Simulation summary

[r2SCAN+rVV10] tetragonal P4mm PbTiO₃(001) ferroelectric capacitor with Rh(001) electrodes under short-circuit boundary conditions, 16 cation layers, TiO₂ below, PbO above, fcc Rh lattice-matched to the film, abrupt interfaces, monodomain (remark: not checked against measurements): minimum in-plane principal strain applied to the electrode to match the film (positive for tension) = 2.2 %, maximum principal strain of the electrode matched to the film (tensile positive) = 2.2 %
[r2SCAN+rVV10] tetragonal P4mm KNbO₃(001) ferroelectric capacitor with Au(001) electrodes under short-circuit boundary conditions, 16 cation layers, NbO₂ below, KO above, fcc Au lattice-matched to the film, abrupt interfaces, monodomain (remark: not checked against measurements): minimum in-plane principal strain applied to the electrode to match the film (positive for tension) = -3.5 %, maximum principal strain of the electrode matched to the film (tensile positive) = -3.5 %
[r2SCAN+rVV10] short-circuited Ta(110)/wurtzite Ga₀.₆₇Sc₀.₃₃N(0001)/Ta(110) capacitor, 8 layers of cations, ordered alloy, minority-cation zigzag chains, bcc Ta electrode at the film's in-plane lattice constant, monodomain (remark: not checked against measurements): minimum in-plane principal strain applied to the electrode to match the film (positive for tension) = 4.3 %, maximum principal strain of the electrode matched to the film (tensile positive) = 6.4 %
[r2SCAN+rVV10] a shorted capacitor of tetragonal (P42/nmc) ZrO2 (100) between Ir(110) electrodes, 8 cation planes thick, clamped to the polar phase's lattice, pseudocubic indices, fourfold axis in the plane along the polar phase's long axis, fcc Ir strained to fit the film, abrupt single-domain model (remark: not checked against measurements): minimum in-plane principal strain applied to the electrode to match the film (positive for tension) = -3.1 %, maximum principal strain of the electrode matched to the film (tensile positive) = -1.4 %
[r2SCAN+rVV10] ferroelectric Pca2_1 ZrO₂(001) film sandwiched between N-terminated TiN(111) electrodes under short-circuit conditions, film thickness 8 cation planes, misfit strain taken up by rock-salt TiN, sharp interfaces, no domain walls, P measured from cubic fluorite (remark: not checked against measurements): minimum in-plane principal strain applied to the electrode to match the film (positive for tension) = 1.7 %, maximum principal strain of the electrode matched to the film (tensile positive) = 1.9 %
[r2SCAN+rVV10] (0001)-oriented wurtzite Al₀.₇₅Y₀.₂₅N between short-circuited nitrogen-terminated HfN(111) electrodes, thickness = 8 cation planes, lower-concentration cation in ordered zigzag chains, misfit strain applied to the rock-salt HfN electrodes, abrupt interfaces and a single domain assumed (remark: not checked against measurements): minimum in-plane principal strain applied to the electrode to match the film (positive for tension) = 0.8 %, maximum principal strain of the electrode matched to the film (tensile positive) = 4.8 %